When Be4MnO5 [R3m] is calculated with r2SCAN+U, the maximum local magnetic moment is 3.58 μB, the magnetisation μ0M is 0.00 T and the magnetic energy difference ΔE = E_other − EFM (lowest-energy other order) is -555 meV per magnetic atom.